Calculated properties

Compound & Symmetry & Case & Theory & Remark & Highest zone-center phonon frequency [cm⁻¹] \\
\hline
Ni$_{7}$Ti$_{4}$Ge$_{6}$ & Im$\bar{3}$m, #229 & - & PET-OMat-S (machine-learned potential) & without LO-TO splitting & 279 \\
ordered GaTe$_{0.5}$Se$_{0.5}$ & R3m, #160 & -3.6% (0001) biaxial strain, out-of-plane dimension fixed & r²SCAN+D3(BJ) & without LO-TO splitting & 312 \\
SnPbLi$_{2}$ & P4/mmm, #123 & -1.5% uniaxial strain parallel to [110] & vdW-DF-cx & without LO-TO splitting & 295 \\
PbHgMn$_{2}$ & P4/mmm, #123 & - & PET-OMat-S (machine-learned potential) & not the ground state; without LO-TO splitting & 131 \\